{"compound": "triclinic W3O6(BO3)2", "space_group": "P1, #1", "method": "GGA-PBEsol", "V/N [A^3/atom]": 14.6}
{"compound": "orthorhombic LiAgMgTe2", "space_group": "Pmc2_1, #26", "method": "r2SCAN+rVV10", "V/N [A^3/atom]": 26.8}
{"compound": "stannite Cu2CdSnS4", "space_group": "I-42m", "method": "r²SCAN", "electron DOS mass [m0]": 0.09, "electron effective mass in the lightest direction [m0]": 0.08, "electron effective mass in the heaviest direction [m0]": 0.11, "interband spacing to the next-higher band at the electron band edge [eV]": 1.99, "valence-band DOS effective mass [m0]": 1.75, "smallest principal effective mass of holes [m0]": 0.86}
{"compound": "BaCa7Br8F8", "space_group": "P4mm", "method": "r²SCAN", "pressure dependence of the mean index of refraction d⟨n⟩/dP [10⁻³ per GPa]": 33.81, "maximum stress-optic coefficient [per TPa]": 20.3, "maximum acousto-optical figure of merit n⁶p²/(ρv³) for longitudinal sound waves [10⁻¹⁵ s³/kg]": 68.43, "maximum Brillouin figure of merit n⁷p²/(ρv) [10⁻⁹ m² s/kg]": 257.7}